Simulation summary

Ni5Fe (P4/mmm, tetragonal) by PET-OMat-S (machine-learned potential) -> lowest zone-center optical phonon frequency (negative if imaginary) 108.3 cm⁻¹
Al5NAs2Sb2 (R3m, rhombohedral) by MACE-MPA-0 (machine-learned potential) -> lowest zone-center optical phonon frequency (negative if imaginary) 30.97 cm⁻¹
In2B6N5P3 (P3m1, trigonal) by MACE-MPA-0 (machine-learned potential) -> lowest zone-center optical phonon frequency (negative if imaginary) 39.83 cm⁻¹
SrGeS3 (Pm-3m, cubic) by MACE-MPA-0 (machine-learned potential) -> lowest zone-center optical phonon frequency (negative if imaginary) -109.4 cm⁻¹
Sn2Co3Nb2 (R3m, rhombohedral) by PET-OMat-S (machine-learned potential) -> lowest zone-center optical phonon frequency (negative if imaginary) 91.54 cm⁻¹
PtRuP (F-43m, cubic) by PET-OMAD-S (machine-learned potential) -> lowest zone-center optical phonon frequency (negative if imaginary) 214.1 cm⁻¹
GaAu2 (Fm-3m, cubic) by AM05 -> lowest zone-center optical phonon frequency (negative if imaginary) 92.58 cm⁻¹
In2Au2Co (P3m1, trigonal) by PBEsol -> lowest zone-center optical phonon frequency (negative if imaginary) 65.32 cm⁻¹
Ni12LaB6 (R-3m, rhombohedral) by SevenNet-0 (machine-learned potential) -> lowest zone-center optical phonon frequency (negative if imaginary) 86.99 cm⁻¹
Pb2ZrSnO6 (P4mm) by PBEsol -> lowest zone-center optical phonon frequency (negative if imaginary) -63.95 cm⁻¹, average high-frequency dielectric constant 6.089, directionally averaged long-wavelength refractive index 2.468, birefringence Δn (n_e − n_o) -0.067
Ir4Ta4NaBa3 (I4mm, tetragonal) by PET-MAD-S 1.6 (machine-learned potential) -> lowest zone-center optical phonon frequency (negative if imaginary) 55.08 cm⁻¹
LiCaGe (P6_3/mmc, hexagonal) by PET-OMat-S (machine-learned potential) -> lowest zone-center optical phonon frequency (negative if imaginary) 17.45 cm⁻¹
Zn4Al6Sr (P-6m2, hexagonal) by MACE-MPA-0 (machine-learned potential) -> lowest zone-center optical phonon frequency (negative if imaginary) 64.65 cm⁻¹
ZrHfSiP (P-6m2, hexagonal) by PET-MAD-S 1.6 (machine-learned potential) -> lowest zone-center optical phonon frequency (negative if imaginary) 89.71 cm⁻¹
PbHgCu2Se2Te2 (C2, monoclinic) by MACE-MPA-0 (machine-learned potential) -> lowest zone-center optical phonon frequency (negative if imaginary) 32.72 cm⁻¹
Ca8Te3SeH8 (C2/m) by PET-OMat-S (machine-learned potential) -> lowest zone-center optical phonon frequency (negative if imaginary) 49.27 cm⁻¹
Sn3Ge3Pb2 (R3m, rhombohedral) by PET-MAD-S 1.6 (machine-learned potential) -> lowest zone-center optical phonon frequency (negative if imaginary) 26.50 cm⁻¹
CuCeO3 (R-3c, rhombohedral) by SevenNet-l3i5 (machine-learned potential) -> lowest zone-center optical phonon frequency (negative if imaginary) -103.0 cm⁻¹
Sn2TiMoSe8 (C2/m, monoclinic) by PET-OMat-S (machine-learned potential) -> lowest zone-center optical phonon frequency (negative if imaginary) -85.57 cm⁻¹
BiCu2Mg2Sb (P-4m2, tetragonal) by SevenNet-0 (machine-learned potential) -> lowest zone-center optical phonon frequency (negative if imaginary) 41.83 cm⁻¹
V2U (Fd-3m, cubic), under uniaxial strain of +4.5% in the [001] direction, other dimensions fixed by PBEsol -> lowest zone-center optical phonon frequency (negative if imaginary) 79.12 cm⁻¹
TeAsBr (P3m1, trigonal) by PBEsol+D3(BJ) -> lowest zone-center optical phonon frequency (negative if imaginary) 89.63 cm⁻¹
Rh8HfIn3 (P3m1, trigonal) by PET-MAD-S 1.6 (machine-learned potential) -> lowest zone-center optical phonon frequency (negative if imaginary) -113.2 cm⁻¹
LiTiNO (Pmmn) by PET-OMAD-S (machine-learned potential) -> lowest zone-center optical phonon frequency (negative if imaginary) 134.3 cm⁻¹